Computed values

[r2SCAN meta-GGA] InGaSb₂/a-Nb₂Si₂O₉ interface (remark: a learned potential made the glass; this method failed its lab check): mass density of the insulator = 3.014 g/cm3, optical dielectric constant of the insulator = 2.962
[r2SCAN+rVV10] OsOCl₃ [P4₂/mnm, tetragonal], Mössbauer signal from 189Os nuclei: Mössbauer quadrupole coupling of osmium = -33.42 mm/s, EFG tensor eigenvalue V_zz for Os = -46.9 ×10²¹ V/m², asymmetry parameter η of the Os EFG tensor = 0.01
[r2SCAN+rVV10 with HSE06 band edges] Li₂Se(111)/Bi₂Te₃(0001) stack: VBO (film − the substrate) = -0.03 eV, CBO (film − the substrate) = 3.56 eV
[r2SCAN+rVV10] SnSe₂(0001)/IrF₃(0001): W_sep = 0.94 J m⁻²
[r2SCAN meta-GGA] Ti₂AlC/In₂AsP(001) stack: γ_int = -0.25 J m⁻²
[r2SCAN meta-GGA] Ba-Au-Zn compound Ba₈Au₄Zn [C2/m, monoclinic]: bare plasma frequency ω_pl = 1.65 eV, rms electron group velocity at E_F = 2.42 ×10⁵ m/s, product of resistivity and mean free path = 47.4 ×10⁻¹⁶ Ω m², min. plasma freq. = 1.42 eV, highest plasma frequency ω_p in any direction = 1.78 eV, figure of merit ρλ along the optimal transport axis = 41.2 ×10⁻¹⁶ Ω m²
[r2SCAN with HSE06 band edges] Aurivillius-phase SrBi₂Nb₂O₉ [Cmc2₁, orthorhombic], bismuth on the niobium site, in the growth that favours it most: energy of formation for net charge 0 with the electron chemical potential at the VBM = 1.06 eV, energy of formation for net charge -1 with the electron chemical potential at the VBM = 3.48 eV, energy of formation for net charge -2 with the electron chemical potential at the VBM = 5.43 eV
[HSE06 hybrid DFT] Si-I, substitutional nitrogen atom: photoluminescence linewidth at 300 K for recombination of a conduction-band electron with the defect in charge state +1 = 0.30 eV
[r2SCAN+rVV10 with HSE06 band edges] Fd-3m HfMo2(100) on Pbca ZnAs(100) (remark: this method failed a lab check: a barrier's change between two metals on one substrate): barrier height Φ_Bn = 1.05 eV, barrier height Φ_Bp = -0.14 eV
[HSE06 + SOC] AlAs₀.₅P₀.₃₁₂₅Sb₀.₁₈₇₅/Al₀.₅₆₂₅In₀.₄₃₇₅P heterostructure (substrate: GaAs(001)) (remark: the electron barrier from the first layer into the second and hole barrier from the first layer into the second missed their lab checks): CBO (second layer − the first layer) = 0.142 eV
[r2SCAN with HSE06 band edges] Sr₂ZnO₃ (strontium zinc oxide) [Pnma, orthorhombic], vanadium on the zinc site, in the growth that favours it most: defect formation energy at mid-gap = 0.62 eV
[r2SCAN meta-GGA] Ca₆Ga₂Ge (calcium gallium germanide) [Immm, orthorhombic]: bare plasma frequency ω_pl = 1.78 eV, rms electron group velocity at E_F = 2.91 ×10⁵ m/s, product of resistivity and mean free path = 52.3 ×10⁻¹⁶ Ω m², min. plasma freq. = 0.87 eV, highest plasma frequency ω_p in any direction = 2.59 eV, figure of merit ρλ along the optimal transport axis = 30.6 ×10⁻¹⁶ Ω m²
[r2SCAN+rVV10] Ta₃S₂(010)/Si₂N₂O(100) (remark: this method failed a lab check: work of separation): W_sep = 0.70 J m⁻²
[HSE06 + SOC] CaAg2O4 [I41/a], holes: (S²σ/τ)_max at T = 300 K = 18 ×10¹⁰ W/(m K² s), (S²σ/τ)_max at T = 600 K = 22 ×10¹⁰ W/(m K² s), (S²σ/τ)_max at T = 900 K = 22 ×10¹⁰ W/(m K² s)
[r2SCAN meta-GGA] AuSbO4 [Cc], 197Au Mössbauer spectrum: nuclear quadrupole splitting of Au = -2.20 mm/s, EFG tensor eigenvalue V_zz for Au = -20.4 ×10²¹ V/m², asymmetry parameter η of the Au EFG tensor = 0.31
[r2SCAN with HSE06 band edges] BaIn₂O₄ (barium indium oxide) [P2₁/c, monoclinic], promethium on the indium site, site 4e at 0.44 0.25 0.45, in the growth that favours it most (remark: further charges may be stable): energy of formation for net charge 0 with the electron chemical potential at the VBM = 0.47 eV